When Br$_{Se}$ in Cd$_{2}$SnSe$_{4}$ (I$\bar{4}$2m) (substitution level 1/20) is calculated with HSEsol, the calculated largest spacing between adjacent energy levels near the Fermi level is 0.893 eV, the calculated ε(lowest unoccupied) − ε(highest occupied) is 0.588 eV, the total magnetic moment per cell is 1 μB and the largest on-site spin moment is 0.173 μB.
When V$_{Al}^{0}$ in Zr$_{6}$RhAl$_{2}$ (P$\bar{6}$2m) (vs. pure elements, 27 atoms/cell) is calculated with HSE06 (remark: doubtful: it includes the strain energy of another functional's geometry), the energy of formation is 3.1 eV.
We ran HSE06 on the (110) facet of Pd$_{2}$AgSn (Fm$\bar{3}$m) (film 4.5 angstroms in thickness) (remark: doubtful: it includes the strain energy of another functional's geometry) and found that its surface energy is 0.9 J/m².
We ran HISS+SOC on the (100) facet of La$_{3}$NOS$_{2}$ (C2/m) (film 7.8 angstroms in thickness) and found that its CBM depth below vacuum is 2.4 eV.
When the (100) facet of ordered Sn$_{0.5}$Ge$_{0.5}$O$_{2}$ (I4$_{1}$md) (film 9.8 angstroms in thickness) is calculated with HSE06, the surface energy is 1.1 J/m².
We ran r²SCAN+SOC on the (110) surface of Ba2SrMg (P4mm) (12.0 Å film) (remark: doubtful) and found that its density of electronic states g(E) within roughly 0.2 eV on either side of the Fermi level is 1.389 states/eV per atom.
When the (100) surface of Ta2VO6 (P42/mnm) (9.5 Å film) is calculated with PET-OMat-S (machine-learned potential) (remark: not the ground state), the surface energy is 1.1 J/m².
We ran optB88-vdW on Pb$_{Al}$ in Zr$_{3}$CuAl$_{3}$Si$_{2}$ (P31m) (substitution level 1/9) and found that its density of electronic states g(E) within roughly 0.4 eV on either side of the Fermi level is 0.416 states/eV per atom.
When Bi2O3 (P21/c) is measured, the band gap is 2.85 eV (α, monoclinic). When α-Bi2O3 (P21/c) is calculated with GW (G0W0 from r²SCAN), the calculated band-gap energy is 3.0 eV.
We ran OFR2 on the (11$\bar{2}$0) facet of Na$_{2}$ZrTeO$_{6}$ (R$\bar{3}$) (film 8.3 angstroms in thickness) (remark: doubtful: it includes the strain energy of another functional's geometry) and found that its surface energy is 1.4 J/m².
When the (001) facet of YInGaN$_{3}$ (P2$_{1}$) (film 10.6 angstroms in thickness) is calculated with PET-OMat-S+D3(BJ) (machine-learned potential), the surface energy is 1.6 J/m².
We ran PBEsol on the (111) surface of AuGa2 (Fm-3m) (7.0 Å film) and found that its surface energy is 0.8 J/m².
When the (10$\bar{1}$0) facet of Mg$_{6}$In$_{2}$Ga (P$\bar{6}$2m) (film 13.9 angstroms in thickness) is calculated with r2SCAN, the work function is 4.0 eV.
When the (100) facet of ZrTiSn (I4/mmm) (film 7.9 angstroms in thickness) is calculated with HSE06, the magnetization M is 0.6 μ_B/atom.
When undoped RbSb (phase not stated) is measured, the band gap is 0.88 eV. When S$_{Sb}$ (8-fold site) in RbSb (P2$_{1}$/c) (substitution level 1/16) is calculated with RS-DDH, the calculated largest spacing between adjacent energy levels near the Fermi level is 0.968 eV, the calculated ε(lowest unoccupied) − ε(highest occupied) is 0.968 eV, the total magnetic moment per cell is 1 μB and the largest on-site spin moment is 0.239 μB.
We ran r2SCAN on Ge$_{Ga}$ in ordered In$_{0.6}$Ga$_{0.4}$N (I$\bar{4}$m2) (substitution level 1/10) and found that its energy of substitution is 1.1 eV.